DFT results

hydroxylated anatase TiO2(001) at a terminal OH coverage of 4.7 nm⁻², surface O atom (bonded to Ti, and to Zr of the adsorbate; 0.3 Å above the adsorbate-free surface's top heavy atom) beside the adsorbed product of the step O-H* + Zr(NMe2)4 → O-Zr(NMe2)3* + HNMe2, coverage 0.78 per nm²
functional: r²SCAN ΔSCF on r²SCAN+rVV10 geometries
remark: its lab check passed, but had no case like this; the real surface's full reconstruction is left out; the product may have lower forms
O 1s binding energy (referenced to the vacuum level of the adsorbate-free surface, calibrated to one measured line): 535.24 eV
O 1s binding energy shift relative to the substrate peak: -0.41 eV
O 1s XPS shift due to initial-state effects, measured from the substrate's own peak: -0.62 eV
O 1s core-level shift from the substrate line (final-state part only): 0.21 eV

α-cristobalite SiO2 (101) with silanol number αOH = 4.9 nm⁻² (single silanols), surface O atom (bonded to Si, and to Ti of the adsorbate; 0.3 Å below the adsorbate-free surface's top heavy atom) beside the adsorbed product of the step O-Ti(C5H5)(NMe2)2* + O3 → O-Ti(NMe2)2(C5H5O3)* (earlier: TiCp(NMe2)3 binds at O-H and loses NMe2 as HNMe2), coverage 0.61 per nm²
functional: PBEsol ΔSCF on r²SCAN+rVV10 geometries
remark: its lab check passed, but had no case like this; the product may have lower forms
O 1s binding energy (referenced to the vacuum level of the adsorbate-free surface, calibrated to one measured line): 536.78 eV
O 1s binding energy shift relative to the substrate peak: -1.16 eV

F-terminated Si(100)-(2×1) (one F per dimer atom), O atom (bonded to 2 Si of the surface; one of 2 alike) of reacted RuO4 (split into O2Ru (on Si) and 2 × O (on Si)), coverage 0.85 per nm²
functional: HSE06 ΔSCF on r²SCAN+rVV10 geometries
remark: its lab check passed, but had no case like this; other products may be lower
O 1s binding energy (referenced to the vacuum level of the adsorbate-free surface, calibrated to one measured line): 537.80 eV

amorphous InGaZnO4 with 6.9 OH per nm², surface O atom (bonded to Ga and In, and to Sn of the adsorbate; 0.3 Å below the adsorbate-free surface's top heavy atom) beside the adsorbed product of the step O-SnBr3* + H2O → O-SnBr2(OH)* + HBr (earlier: SnBr4 binds at O-H and loses Br as HBr), coverage 0.86 per nm²
functional: HSE06 ΔSCF on r²SCAN+rVV10 geometries
remark: its lab check passed, but had no case like this; one small patch, and a learned potential made the glass; the surface is metastable, as it has a lower form; the product may have lower forms
O 1s binding energy (referenced to the vacuum level of the adsorbate-free surface, calibrated to one measured line): 535.28 eV
O 1s binding energy shift relative to the substrate peak: 0.74 eV

hydroxylated wurtzite ZnO(0001) surface with 5.6 OH per nm² in bridge sites, surface O atom (bonded to H and Zn, and to O of the adsorbate; donating an H bond to O; 0.5 Å above the adsorbate-free surface's top heavy atom) beside adsorbed atomic O, coverage 0.92 per nm²
functional: PBEsol ΔSCF on r²SCAN+rVV10 geometries
remark: the slab has an unscreened polarization field; the slab's own field lowers the top's lines by roughly 0.2 eV against the substrate's; a bond of the surface opens; less sure, as electrons probably drifted into a level that the hole pulls down
O 1s binding energy (referenced to the vacuum level of the adsorbate-free surface, calibrated to one measured line): 535.81 eV
O 1s binding energy shift relative to the substrate peak: 2.28 eV

pristine Cu(100), O atom (bonded to N) of intact adsorbed NO, coverage 0.99 per nm²
functional: PBEsol ΔSCF on r²SCAN+rVV10 geometries
EB(O 1s) (EF = 0, calibrated to one experimental line): 530.25 eV

hydroxyl-covered monoclinic ZrO2(-111) with a bridging OH density of 4.5 × 10¹⁴ cm⁻², O atom (bonded to Mo; accepting an H bond from O) of intact adsorbed MoOCl4, coverage 0.75 per nm²
functional: r²SCAN ΔSCF on r²SCAN+rVV10 geometries
remark: its lab check passed, but had no case like this; a bond of the surface opens
O 1s binding energy (referenced to the vacuum level of the adsorbate-free surface, calibrated to one measured line): 536.24 eV
O 1s binding energy shift relative to the substrate peak: 1.58 eV
O 1s XPS shift due to initial-state effects, measured from the substrate's own peak: 2.16 eV
O 1s core-level shift from the substrate line (final-state part only): -0.58 eV

hydroxylated m-HfO2(-111) with 2.3 terminal OH, 2.3 bridging OH and 2.3 H2O per nm², surface O atom (bonded to H and Hf, and to Mo of the adsorbate; accepting an H bond from O; 0.3 Å below the adsorbate-free surface's top heavy atom) beside intact adsorbed MoF6, coverage 0.76 per nm²
functional: PBEsol ΔSCF on r²SCAN+rVV10 geometries
remark: its lab check passed, but had no case like this; a bond of the surface opens
O 1s binding energy (referenced to the vacuum level of the adsorbate-free surface, calibrated to one measured line): 537.12 eV
O 1s binding energy shift relative to the substrate peak: 2.23 eV

OH-terminated β-Ga2O3(010) with 5.8 terminal and 5.8 bridging hydroxyls per nm², surface O atom (bonded to H and Ga, and to Zr of the adsorbate; 0.2 Å below the adsorbate-free surface's top heavy atom) beside the adsorbed product of the step O-H* + ZrCp(NMe2)3 → O-Zr(C5H5)(NMe2)2* + HNMe2, coverage 0.73 per nm²
functional: HSE06 ΔSCF on r²SCAN+rVV10 geometries
remark: its lab check passed, but had no case like this; the product may have lower forms
O 1s binding energy (referenced to the vacuum level of the adsorbate-free surface, calibrated to one measured line): 537.24 eV
O 1s binding energy shift relative to the substrate peak: 1.49 eV

amorphous Ta2O5 between TiN(001) electrodes with 5.2 more O per nm², O atom (bonded to 2 Ta at 1.88 to 1.97 Å with an angle of 138°; 2.5 Å from the defect's centre; 4.1 Å into the amorphous Ta2O5 from the electrode's outer plane) at interstitial O (1.8 Å into the amorphous Ta2O5 from the electrode's outer plane) in a stack
functional: LAK ΔSCF on r²SCAN geometries
remark: atoms' shifts narrowly missed their lab check; one small model of the interface; includes a wider rearrangement of the stack; the oxide's binding energies are probably too high
O 1s core-electron binding energy (CEBE) from the Fermi level, with one-line calibration to experiment: 530.22 eV

hydroxylated α-Al2O3(0001), with 15.3 bridging OH per nm², O atom (in AlHO; bonded to H and Al) of the adsorbed product of the step (O)2AlCl* + H2O → (O)2Al(OH)* + HCl (earlier: AlCl3 monomer binds at O-H and loses Cl as HCl, then the grafted group loses Cl as HCl to another O-H), coverage 0.73 per nm²
functional: HSE06 ΔSCF on r²SCAN+rVV10 geometries
remark: its lab check passed, but had no case like this; the product may have lower forms
O 1s binding energy (referenced to the vacuum level of the adsorbate-free surface, calibrated to one measured line): 535.42 eV
O 1s binding energy shift relative to the substrate peak: 1.27 eV

Mo(110)-(2×1)-O (θ = 1/2, 3-fold hollow sites), O atom (in C13H17HfO; bonded to C and Hf, and to Mo of the surface) of reacted Hf(MeCp)2Me(OMe) (split into C13H17HfO (on Mo and O) and CH3 (on Mo)), coverage 0.55 per nm²
functional: PBEsol ΔSCF on r²SCAN+rVV10 geometries
remark: its lab check passed, but had no case like this; other products may be lower
EB(O 1s) (EF = 0, calibrated to one experimental line): 531.64 eV

amorphous HfO2 sandwiched between Ti3AlC(001) electrodes, O atom (bonded to 4 Hf at 2.09 to 2.49 Å; 3.9 Å from the defect's centre; 4.2 Å into the amorphous HfO2 from the electrode's outer plane) at interstitial O (1.2 Å outside the electrode's outer plane) in a stack
functional: PBEsol ΔSCF on r²SCAN geometries
remark: atoms' shifts narrowly missed their lab check; one small model of the interface; includes a wider rearrangement of the stack; the stack's own moments are left out; the oxide's binding energies are probably too high
O 1s core-electron binding energy (CEBE) from the Fermi level, with one-line calibration to experiment: 531.59 eV

NH-terminated TiN(111) (1 ML of NH on the sites of the next N layer), O atom (bonded to O, and to Ti of the surface; one of 2 alike) of intact adsorbed O2, coverage 1.08 per nm²
functional: RPBE ΔSCF on r²SCAN+rVV10 geometries
remark: its lab check passed, but had no case like this; an idealized termination; a bond of the surface opens
EB(O 1s) (EF = 0, calibrated to one experimental line): 531.00 eV

amorphous Al2O3 sandwiched between Mo(110) electrodes with 6.2 additional O atoms/nm², O atom (bonded to 1 Al at 1.78 Å, 2 Mo at 2.02 to 2.15 Å and 1 La at 2.35 Å; bonded to the added La; 1.4 Å outside the electrode's outer plane) at La on Mo's site (0.6 Å outside the electrode's outer plane) in a stack
functional: PBEsol ΔSCF on r²SCAN geometries
remark: atoms' shifts narrowly missed their lab check; one small model of the interface; the stack has a lower, rebuilt form; the oxide's binding energies are probably too high
O 1s core-electron binding energy (CEBE) from the Fermi level, with one-line calibration to experiment: 530.99 eV

(111) surface of iridium with 25% of its fcc hollows occupied by oxygen in a 2×2 superstructure, surface O atom (bonded to 3 Ir, and to Al of the adsorbate; 0.1 Å above the adsorbate-free surface's top heavy atom) beside intact adsorbed AlMeCl2, coverage 0.98 per nm²
functional: r²SCAN ΔSCF on r²SCAN+rVV10 geometries
remark: its lab check passed, but had no case like this; at best metastable, as a reacted form is lower
EB(O 1s) (EF = 0, calibrated to one experimental line): 530.48 eV